Calculated properties

Formula & Symmetry & Theory & Result \\
\hline
tetragonal Ca$_{2}$MgNi$_{3}$As$_{4}$ & P$\bar{4}$m2, No. 115 & DFT-r2SCAN & permittivity at 633 nm (ε1) 0.45; permittivity at 633 nm (ε2) 4.6 \\
monoclinic Ag$_{6}$Au$_{3}$In$_{2}$ & C2/m, No. 12 & DFT-r2SCAN & bulk modulus 108 GPa \\